Formula; Case; Theory; d(C–W) at the defect [Å]
c-indium sesquioxide; tungsten substitutional on indium complexed with a carbon substitutional on oxygen, charge state +1, C1 symmetry; RPBE at r2SCAN's lattice; 1.837